When oxygen replacing antimony at the intrinsic stacking fault on the (111) plane in indium monoantimonide (InSb) (No. 216) (+1 charge state, referenced to the corresponding bulk site on the energetically favored side of the polar fault) is calculated with PBEsol on rescaled r2SCAN geometries (VASP) (remark: not checked against measurements; the reference site may not be converged; uncertain by about 0.005 eV from the potential step across the fault), the E_site (hexagonal stacking, 0.5 Å from the fault midplane toward the anion face) is -0.058 eV and the site energy at 3.3 Å from the fault center toward the cation face (hexagonal stacking) is -0.041 eV. When B in an interstitial site at the coherent twin boundary with (111) twin plane in aluminium (Al) (No. 225) (with respect to its lowest-energy site in the bulk) is calculated with RPBE on rescaled r2SCAN geometries (VASP) (remark: not checked against measurements), the site energy at 1.2 Å from the fault center with 6 Al neighbors is -0.236 eV. When Ta substituting for Al at the (111) coherent twin boundary in scandium trialuminide (Al3Sc) (No. 221) (twinned by reflection, its bulk site taken as zero) is calculated with RPBE on rescaled r2SCAN geometries (VASP) (remark: not checked against measurements), the E_seg (0.0 Å from the fault midplane, coordinated by 8 Al + 4 Sc) is -0.019 eV and the E_seg (2.3 Å from the fault midplane, coordinated by 8 Al + 4 Sc) is -0.059 eV. When interstitial Li at the intrinsic stacking fault on (111) in InAs (F-43m) (charge +1, relative to its lowest site in the bulk on the polar fault's lower-energy side) is calculated with HSE06 on r2SCAN geometries (VASP) (remark: not checked against measurements; uncertain by about 0.005 eV from the potential step across the fault), the site energy E_site for a position adjacent to 3 As and offset 2.1 Å from the middle of the fault toward the cation-polar face is 0.164 eV and the site energy E_site for a position adjacent to 4 As and offset 5.8 Å from the middle of the fault toward the cation-polar face is -0.003 eV.